[DFT-PBE] AuCu3Sn4 [C2/m, No. 12] (remark: without LO-TO splitting): highest phonon wavenumber at q = 0 (without LO–TO splitting) = 205 cm⁻¹
[PET-OMat-S (machine-learned potential)] MoNbSi8W2 [Cmmm, No. 65], (010) facet, 11.9 Å thick film: surface energy per unit area = 2.12 J/m^2
[DFT-PBEsol] Ga2Hf [I41/amd, No. 141], (001) facet, 6.3 Å thick film: work function φ = 4.13 eV
[PET-OMAD-S (machine-learned potential)] HfN3Ti2 [I4/mmm, No. 139]: ΔE_f = -1.94 eV per atom
[LAK] B8Sc3Y [P6/mmm, No. 191], C_B center (site 1 of 2), 1 of 16 replaced (remark: doubtful: it includes the strain energy of another functional's geometry): substitution energy = 0.70 eV
[DFT-PBEsol] tungsten (W) [Im-3m, No. 229], substitutional vanadium, 1 of 32 replaced: electronic DOS in a window of about ±0.4 eV centered on the Fermi energy = 0.452 states/eV per atom
[DFT-PBE] AsGa2In2Sb3 [R3m, No. 160], Pb_In center (site 2 of 2), 1 of 8 replaced: electronic DOS in a window of about ±0.4 eV centered on the Fermi energy = 0.124 states/eV per atom
[r2SCAN+D3(BJ)] SSe6Sn4Te [Cm, No. 8] (remark: doubtful: it includes the strain energy of another functional's geometry): ΔE_mix vs. C2/m Sn2SSe3 and C2/m Sn2TeSe3 = 9.269 meV per atom
[DFT (LDA)] GeSb2Se4 [R3m, No. 160], V_Se^0 center (next to 6 Sb), 28 atoms per supercell, pure elements as reference (remark: doubtful: it includes the strain energy of another functional's geometry): ΔE_f = 1.97 eV
[PBE+D3(BJ)] WMo2S3Se3 [Cm], sheet, 1 layer: m_e* = 0.53 m₀
[DFT-PBEsol] SrSe [I4/mmm], neutral H interstitial, under +3% of biaxial strain in the (001) plane, 32-atom cell: maximum host-atom displacement Δr_max = 0.066 angstrom
[DFT-PBEsol] Al3AuLa [I4mm, No. 107]: electronic DOS in a window of about ±0.2 eV centered on the Fermi energy = 0.256 states/eV per atom